crystal	symmetry	system	theory	result
PtPd6Au2	C2/m	-	vdW-DF-cx	D(E) averaged from about 0.4 eV below to about 0.4 eV above E_F 1.463 states/eV per atom
Hf3Ge2	P4/mbm, #127	W_{Ge}, 1 in 12	r²SCAN	D(E) averaged from about 0.4 eV below to about 0.4 eV above E_F 0.581 states/eV per atom
Ta5W5Mo2	C2/m, #12	-	r2SCAN+D3(BJ)-ATM	D(E) averaged from about 0.4 eV below to about 0.4 eV above E_F 0.560 states/eV per atom
Hf3Sn5B4N4	Cm, #8	-	r²SCAN	D(E) averaged from about 0.4 eV below to about 0.4 eV above E_F 0.285 states/eV per atom
L12 Ni3Ge	-	Pd_{Ge}, 1 in 8	PBEsol	D(E) averaged from about 0.4 eV below to about 0.4 eV above E_F 1.006 states/eV per atom; spin polarization around the Fermi energy -6.05 %; total magnetic moment per cell 1.405 μ_B; maximum atom-resolved spin moment 0.062 μ_B
NbSi	P213, #198	Va_{Nb}^{0}, 32-atom cell	LDA	D(E) averaged from about 0.4 eV below to about 0.4 eV above E_F 0.583 states/eV per atom
SrCa2Pd2	P4/mbm, #127	-	WC	D(E) averaged from about 0.4 eV below to about 0.4 eV above E_F 0.441 states/eV per atom
HfTa2MoC4	I-4m2	neutral Hf vacancy, 32-atom cell	r2SCAN+SOC	D(E) averaged from about 0.4 eV below to about 0.4 eV above E_F 0.240 states/eV per atom